Computed values

fcc nickel | r²SCAN | particle elongation (Gibbs–Wulff construction) 1 | Wulff shape flatness 1 | average surface energy γ_avg of the Wulff particle 2.27 J m-2 | formation energy of a 5 nm nanoparticle 0.191 eV per atom | sphericity Ψ of the equilibrium particle shape 0.93 [measured: mean surface energy = 1.9 J/m² (solid-vapour, near melting point)]
PdTe5 (space group P2/m) | r2SCAN+rVV10 | particle elongation (Gibbs–Wulff construction) 1.07 | Wulff shape flatness 1.2 | area fraction of the dominant facet family in the Wulff shape 33 % | average surface energy γ_avg of the Wulff particle 0.35 J m-2 | formation energy of a 5 nm nanoparticle -0.063 eV per atom | sphericity Ψ of the equilibrium particle shape 0.90
tetragonal tungsten disilicide (space group I4/mmm, #139) | r²SCAN | particle elongation (Gibbs–Wulff construction) 1.15 | Wulff shape flatness 1 | area fraction of the dominant facet family in the Wulff shape 42 % | average surface energy γ_avg of the Wulff particle 2.43 J m-2 | formation energy of a 5 nm nanoparticle -0.056 eV per atom | sphericity Ψ of the equilibrium particle shape 0.96
tetragonal ordered Cs₀.₅Rb₀.₅Ta₂O₅F (space group I-4m2, #119) | r²SCAN (remark: with most of the surface rearranged) | particle elongation (Gibbs–Wulff construction) 1.03
tetragonal K2 Te14 Zn13 (space group P4₂/nmc, #137) | r2SCAN+rVV10 | particle elongation (Gibbs–Wulff construction) 1 | Wulff shape flatness 2.03 | area fraction of the dominant facet family in the Wulff shape 50 % | average surface energy γ_avg of the Wulff particle 0.33 J m-2 | formation energy of a 5 nm nanoparticle -0.499 eV per atom | sphericity Ψ of the equilibrium particle shape 0.76
monoclinic Cs1 N21 O6 Ti24 (space group C2/m, #12) | r²SCAN | particle elongation (Gibbs–Wulff construction) 1.11 | Wulff shape flatness 4.85 | area fraction of the dominant facet family in the Wulff shape 73 % | average surface energy γ_avg of the Wulff particle 0.67 J m-2 | formation energy of a 5 nm nanoparticle -2.015 eV per atom | sphericity Ψ of the equilibrium particle shape 0.59
orthorhombic Li1 Mg1 O16 Sn2 Ta3 W1 (space group Cmm2, #35) | r²SCAN | particle elongation (Gibbs–Wulff construction) 1.08 | area fraction of the dominant facet family in the Wulff shape 65 % | formation energy of a 5 nm nanoparticle -2.563 eV per atom
Sc7PbB12Bi (space group Pmm2) | r2SCAN+rVV10 | particle elongation (Gibbs–Wulff construction) 1 | Wulff shape flatness 5.6 | area fraction of the dominant facet family in the Wulff shape 75 % | average surface energy γ_avg of the Wulff particle 0.89 J m-2 | formation energy of a 5 nm nanoparticle -0.662 eV per atom | sphericity Ψ of the equilibrium particle shape 0.58
Cs2ZnTe2 (space group C2/m) | r2SCAN+rVV10 | particle elongation (Gibbs–Wulff construction) 1.05 | Wulff shape flatness 1.62 | area fraction of the dominant facet family in the Wulff shape 26 % | average surface energy γ_avg of the Wulff particle 0.19 J m-2 | formation energy of a 5 nm nanoparticle -0.937 eV per atom | sphericity Ψ of the equilibrium particle shape 0.88
Ti9Si5Te2 (space group P21/c) | r²SCAN | particle elongation (Gibbs–Wulff construction) 1.02 | Wulff shape flatness 5.67
LaNiO3 (space group R-3c) | r²SCAN | particle elongation (Gibbs–Wulff construction) 1 | Wulff shape flatness 1 | area fraction of the dominant facet family in the Wulff shape 45 % | average surface energy γ_avg of the Wulff particle 1.32 J m-2 | formation energy of a 5 nm nanoparticle -2.369 eV per atom | sphericity Ψ of the equilibrium particle shape 0.93
rhombohedral Al6 Be2 Cs1 O18 Sc1 V2 (space group R-3m, #166) | r²SCAN | particle elongation (Gibbs–Wulff construction) 1 | Wulff shape flatness 3.62 | area fraction of the dominant facet family in the Wulff shape 63 % | average surface energy γ_avg of the Wulff particle 0.40 J m-2 | formation energy of a 5 nm nanoparticle -2.974 eV per atom | sphericity Ψ of the equilibrium particle shape 0.66
monoclinic Cs1 Rb1 Si1 Te3 (space group P2₁/c, #14) | r2SCAN+rVV10 | particle elongation (Gibbs–Wulff construction) 1.1 | Wulff shape flatness 1.38 | area fraction of the dominant facet family in the Wulff shape 36 % | average surface energy γ_avg of the Wulff particle 0.20 J m-2 | formation energy of a 5 nm nanoparticle -0.725 eV per atom | sphericity Ψ of the equilibrium particle shape 0.89
tetragonal As4 Be1 Ge2 Zn1 (space group I-42m, #121) | r2SCAN+rVV10 | particle elongation (Gibbs–Wulff construction) 1.02 | Wulff shape flatness 1 | area fraction of the dominant facet family in the Wulff shape 48 % | average surface energy γ_avg of the Wulff particle 0.97 J m-2 | formation energy of a 5 nm nanoparticle -0.056 eV per atom | sphericity Ψ of the equilibrium particle shape 0.95
SrGe2 (space group P63mc) | r2SCAN+rVV10 | particle elongation (Gibbs–Wulff construction) 1.23 | Wulff shape flatness 1 | average surface energy γ_avg of the Wulff particle 0.92 J m-2 | formation energy of a 5 nm nanoparticle -0.394 eV per atom | sphericity Ψ of the equilibrium particle shape 0.96
triclinic B8 C8 Nd7 S2 Se1 Te2 (space group P1, #1) | r2SCAN+rVV10 | particle elongation (Gibbs–Wulff construction) 1 | Wulff shape flatness 4.39 | area fraction of the dominant facet family in the Wulff shape 63 % | average surface energy γ_avg of the Wulff particle 0.69 J m-2 | formation energy of a 5 nm nanoparticle -0.831 eV per atom | sphericity Ψ of the equilibrium particle shape 0.65
monoclinic Ca9 Fe2 N8 (space group C2/m, #12) | r²SCAN | particle elongation (Gibbs–Wulff construction) 1.04 | Wulff shape flatness 1.18 | area fraction of the dominant facet family in the Wulff shape 24 % | average surface energy γ_avg of the Wulff particle 0.83 J m-2 | formation energy of a 5 nm nanoparticle -0.767 eV per atom | sphericity Ψ of the equilibrium particle shape 0.92
orthorhombic Ta1 W3 (space group Immm, #71) | r²SCAN | particle elongation (Gibbs–Wulff construction) 1 | Wulff shape flatness 1.01 | area fraction of the dominant facet family in the Wulff shape 40 % | average surface energy γ_avg of the Wulff particle 3.51 J m-2 | formation energy of a 5 nm nanoparticle 0.357 eV per atom | sphericity Ψ of the equilibrium particle shape 0.96
tetragonal Al2 Ir1 O6 (space group P4₂/mnm, #136) | r²SCAN | particle elongation (Gibbs–Wulff construction) 1.81 | Wulff shape flatness 1 | average surface energy γ_avg of the Wulff particle 1.25 J m-2 | formation energy of a 5 nm nanoparticle -2.027 eV per atom
tetragonal Ni5 Pd3 (space group P4/mmm, #123) | r²SCAN | particle elongation (Gibbs–Wulff construction) 1 | Wulff shape flatness 1.11 | average surface energy γ_avg of the Wulff particle 1.74 J m-2 | formation energy of a 5 nm nanoparticle 0.209 eV per atom | sphericity Ψ of the equilibrium particle shape 0.93
orthorhombic Ni₄Nb₂O₉ (space group Pbcn, #60) | r2SCAN+U | particle elongation (Gibbs–Wulff construction) 1.17 | Wulff shape flatness 1.04 | area fraction of the dominant facet family in the Wulff shape 30 % | average surface energy γ_avg of the Wulff particle 1.31 J m-2 | formation energy of a 5 nm nanoparticle -1.960 eV per atom | sphericity Ψ of the equilibrium particle shape 0.94
monoclinic Bi3 Cs1 Hf11 (space group C2/m, #12) | r2SCAN+rVV10 | particle elongation (Gibbs–Wulff construction) 1 | Wulff shape flatness 8.05 | area fraction of the dominant facet family in the Wulff shape 82 % | average surface energy γ_avg of the Wulff particle 0.41 J m-2 | sphericity Ψ of the equilibrium particle shape 0.49
cubic Ga2 N1 Sc6 (space group Fm-3m, #225) | r²SCAN | particle elongation (Gibbs–Wulff construction) 1 | Wulff shape flatness 1 | area fraction of the dominant facet family in the Wulff shape 43 % | average surface energy γ_avg of the Wulff particle 1.31 J m-2 | formation energy of a 5 nm nanoparticle -0.637 eV per atom | sphericity Ψ of the equilibrium particle shape 0.95
tetragonal Al14 Ba4 Te1 Zr4 (space group P4/mmm, #123) | r²SCAN | particle elongation (Gibbs–Wulff construction) 1 | Wulff shape flatness 2.26 | area fraction of the dominant facet family in the Wulff shape 52 % | average surface energy γ_avg of the Wulff particle 0.63 J m-2 | formation energy of a 5 nm nanoparticle -0.331 eV per atom